Computed values

Within DFT-PBE, Pb2WMoO8 (space group I-4) (+3% (100) biaxial strain) (remark: doubtful) is found to have a reciprocal of the direction-averaged inverse hole effective mass of 1.671 m0.